| Compound | Method | Valence-band edge of the film above that of the substrate [eV] | Conduction-band edge of the film above that of the substrate [eV] | observed |
|---|---|---|---|---|
| orthorhombic In4Te3(010) with a cubic ZrCoBi(110) overlayer | r²SCAN+rVV10 with HSE06 band edges | -0.270 | 0.559 | - |
| I4/mmm K2HgO2(110) on I41/amd TiO2(101), fit 3 | r²SCAN+rVV10 with HSE06 band edges | 0.607 | 0.302 | - |
| P21/m TiS3(001) on Pm-3m BaSnO3(110) | r²SCAN+rVV10 with HSE06 band edges | 1.59 | 0.0886 | - |
| C2/c Nb2O5(100) on Pnma InSbS3(001) | r²SCAN+rVV10 with HSE06 band edges | -1.95 | 0.00740 | - |
| R-3m Sb2Te3(0001) on P2/c LuTaO4(010) | r²SCAN+rVV10 with HSE06 band edges | 3.87 | -1.62 | - |
| hexagonal MoSe2(0001) with a rhombohedral ScCl3(0001) overlayer | r²SCAN+rVV10 with HSE06 band edges | -3.58 | 0.172 | - |
| hexagonal K3P(10-10) with a rhombohedral Bi2Te3(0001) overlayer | r²SCAN+rVV10 with HSE06 band edges | -0.658 | -1.27 | - |
| orthorhombic BiCuS2(001) with an orthorhombic MgB4(001) overlayer | r²SCAN+rVV10 with HSE06 band edges | 1.40 | 0.876 | - |
| SnSe(100) (Pnma) with a cubic CuI(110) overlayer, coincidence cell 2 | r²SCAN+rVV10 with HSE06 band edges | -0.258 | 1.32 | - |
| rhombohedral CuAlO2(01-12) with an orthorhombic Ca2SnO4(111) overlayer | r²SCAN+rVV10 with HSE06 band edges | -1.60 | -0.618 | - |
| P42/mnm MgF2(100) on P2/c ZnWO4(010) | r²SCAN+rVV10 with HSE06 band edges | -3.22 | 2.07 | - |
| monoclinic AlGa3N4(010) [wurtzite (11-20)] with a hexagonal GaN(11-20) overlayer | r²SCAN+rVV10 with HSE06 band edges | 0.176 | -0.357 | the interface of GaN with Al0.25Ga0.75N: conduction band offset 0.36 eV (in size) |